Simulation summary

Within PBEsol on HSE06 geometries, interstitial H (charge +1; 5.1 Å into the amorphous Al2O3 from the interface; nearest its centre are H at 0.0 Å, O at 1.0 Å and O at 1.5 Å) in a stack of amorphous Al$_2$O$_3$/amorphous SiO$_2$ heterostructure (remark: atoms' shifts narrowly missed their lab check; one small model of the interface; includes a wider rearrangement of the stack) is found to have an initial-state Al 2p binding-energy shift caused by the defect (one atom 2.6 Å from the defect's centre, the higher in value of 2 sorts there) of 1.05 eV, an initial-state O 1s binding-energy shift caused by the defect (one atom 2.6 Å from the defect's centre) of 0.65 eV, an initial-state O 1s binding-energy shift caused by the defect (one atom 2.7 Å from the defect's centre) of 0.65 eV, an initial-state O 1s binding-energy shift caused by the defect (one atom 2.9 Å from the defect's centre) of 0.74 eV, an initial-state O 1s binding-energy shift caused by the defect (one atom 3.0 Å from the defect's centre) of 0.42 eV and an initial-state O 1s binding-energy shift caused by the defect (one atom 3.1 Å from the defect's centre, the lower in value of 2 sorts there) of 0.35 eV.